Simulation summary

formula & method & threshold chemical potential for clearing [eV] & mean surface stress ⟨f⟩ [N/m] & distance to the nearest boundary in the phase diagram [eV] & segregation energy E_seg [eV] \\
\hline
Sn in +2.2% strained Si(001) in the presence of As (Δμ = −0.2 eV) & VASP (PBE) & -0.833 & 1.75 & 0.61 & -0.500 \\